DFT results

Zr<sub>3</sub>IrGa<sub>5</sub> (P-62m, #189) was studied in r2SCAN, where its mean Bader basin volume (Zr) equals 15.2 Å³, its mean Bader basin volume (Ir) equals 22.6 Å³ and its mean Bader basin volume (Ga) equals 17.6 Å³. Within r2SCAN, V12Ge3Si (Pmmm) is found to have a mean Bader basin volume (V) of 11.5 Å³, a mean Bader basin volume (Ge) of 18.2 Å³ and a mean Bader basin volume (Si) of 17.5 Å³. Within r2SCAN, tetragonal WSi<sub>2</sub> is found to have a mean Bader basin volume (W) of 15.2 Å³ and a mean Bader basin volume (Si) of 12.5 Å³. Within r2SCAN+rVV10, La3Mg2Bi6 (C2/m) is found to have a mean Bader basin volume (La) of 25.0 Å³, a mean Bader basin volume (Mg) of 8.6 Å³ and a mean Bader basin volume (Bi) of 42.8 Å³. Within r2SCAN, Sc6TcTl2 (P-62m) is found to have a mean Bader basin volume (Sc) of 13.8 Å³, a mean Bader basin volume (Tc) of 40.2 Å³ and a mean Bader basin volume (Tl) of 40.3 Å³. Within r2SCAN, CaPdO<sub>3</sub> (P6<sub>3</sub>22, #182) is found to have a mean Bader basin volume (Ca) of 12.2 Å³, a mean Bader basin volume (Pd) of 11.2 Å³ and a mean Bader basin volume (O) of 14.8 Å³. Within r2SCAN, Cs<sub>3</sub>(B<sub>12</sub>H<sub>12</sub>)Cl (R-3m, #166) is found to have a mean Bader basin volume (Cs) of 37.9 Å³, a mean Bader basin volume (B) of 6.7 Å³, a mean Bader basin volume (H) of 11.0 Å³ and a mean Bader basin volume (Cl) of 39.6 Å³. Within r2SCAN+rVV10, Cs<sub>2</sub>SrTa<sub>6</sub>Cl<sub>18</sub> (R-3, #148) is found to have a mean Bader basin volume (Cs) of 35.2 Å³, a mean Bader basin volume (Sr) of 18.9 Å³, a mean Bader basin volume (Ta) of 13.7 Å³ and a mean Bader basin volume (Cl) of 27.8 Å³. Within r2SCAN, Cs<sub>2</sub>LiCuF<sub>6</sub> (P-3m1, #164) is found to have a mean Bader basin volume (Cs) of 33.8 Å³, a mean Bader basin volume (Li) of 2.8 Å³, a mean Bader basin volume (Cu) of 7.0 Å³ and a mean Bader basin volume (F) of 15.0 Å³. ordered Rb<sub>1.5</sub>Li<sub>0.5</sub>PuS<sub>3</sub> (C2/m, #12) was studied in r2SCAN+rVV10, where its mean Bader basin volume (Rb) equals 27.2 Å³, its mean Bader basin volume (Li) equals 4.3 Å³, its mean Bader basin volume (Pu) equals 18.9 Å³ and its mean Bader basin volume (S) equals 33.0 Å³. Within r2SCAN, Sc<sub>3</sub>O<sub>2</sub>N (Immm, #71) is found to have a mean Bader basin volume (Sc) of 9.3 Å³, a mean Bader basin volume (O) of 12.5 Å³ and a mean Bader basin volume (N) of 13.9 Å³. Within r2SCAN+rVV10, Cl$_4$F$_2$Rb$_2$Ru (C2/m, no. 12) is found to have a mean Bader basin volume (Rb) of 26.0 Å³, a mean Bader basin volume (Ru) of 11.7 Å³, a mean Bader basin volume (Cl) of 30.0 Å³ and a mean Bader basin volume (F) of 16.6 Å³. Within r2SCAN, K<sub>2</sub>TlNbO<sub>4</sub> (Fmm2, #42) is found to have a mean Bader basin volume (K) of 21.6 Å³, a mean Bader basin volume (Tl) of 34.3 Å³, a mean Bader basin volume (Nb) of 12.2 Å³ and a mean Bader basin volume (O) of 20.4 Å³. Nb<sub>3</sub>VC<sub>2</sub>As<sub>2</sub> (P3m1, #156) was studied in r2SCAN, where its mean Bader basin volume (Nb) equals 12.4 Å³, its mean Bader basin volume (V) equals 9.0 Å³, its mean Bader basin volume (C) equals 11.8 Å³ and its mean Bader basin volume (As) equals 20.0 Å³. Within r2SCAN, ZrNb<sub>3</sub>Ir<sub>6</sub> (P2<sub>1</sub>/m, #11) is found to have a mean Bader basin volume (Zr) of 11.7 Å³, a mean Bader basin volume (Nb) of 12.3 Å³ and a mean Bader basin volume (Ir) of 18.2 Å³. Within r2SCAN, Ti<sub>3</sub>TaFe (C2/m, #12) is found to have a mean Bader basin volume (Ti) of 12.0 Å³, a mean Bader basin volume (Ta) of 24.2 Å³ and a mean Bader basin volume (Fe) of 18.3 Å³. MnZn<sub>2</sub> (I4<sub>1</sub>/amd, #141) was studied in r2SCAN, where its mean Bader basin volume (Mn) equals 13.0 Å³ and its mean Bader basin volume (Zn) equals 14.3 Å³. Na2AgAlAs2 (Ibam) was studied in r2SCAN, where its mean Bader basin volume (Na) equals 10.1 Å³, its mean Bader basin volume (Ag) equals 21.3 Å³, its mean Bader basin volume (Al) equals 7.1 Å³ and its mean Bader basin volume (As) equals 39.1 Å³. Within r2SCAN, CaCu3Ge (Cmcm) is found to have a mean Bader basin volume (Ca) of 13.5 Å³, a mean Bader basin volume (Cu) of 16.2 Å³ and a mean Bader basin volume (Ge) of 21.6 Å³. Fe2Pt6B (Fm-3m) was studied in r2SCAN, where its mean Bader basin volume (Fe) equals 10.5 Å³, its mean Bader basin volume (Pt) equals 17.2 Å³ and its mean Bader basin volume (B) equals 4.5 Å³. Within r2SCAN, samsonite (Ag<sub>4</sub>MnSb<sub>2</sub>S<sub>6</sub>) is found to have a mean Bader basin volume (Ag) of 20.2 Å³, a mean Bader basin volume (Mn) of 11.8 Å³, a mean Bader basin volume (Sb) of 22.8 Å³ and a mean Bader basin volume (S) of 24.0 Å³. Within r2SCAN, CaCuCrSe<sub>3</sub> (P2<sub>1</sub>/m, #11) is found to have a mean Bader basin volume (Ca) of 13.9 Å³, a mean Bader basin volume (Cu) of 12.8 Å³, a mean Bader basin volume (Cr) of 10.9 Å³ and a mean Bader basin volume (Se) of 28.5 Å³. Within r2SCAN+rVV10, K4InCl5 (C2/m) is found to have a mean Bader basin volume (K) of 21.2 Å³, a mean Bader basin volume (In) of 31.6 Å³ and a mean Bader basin volume (Cl) of 37.9 Å³. Within r2SCAN, Au6InGe2 (C2/m) is found to have a mean Bader basin volume (Au) of 21.4 Å³, a mean Bader basin volume (In) of 18.2 Å³ and a mean Bader basin volume (Ge) of 15.8 Å³.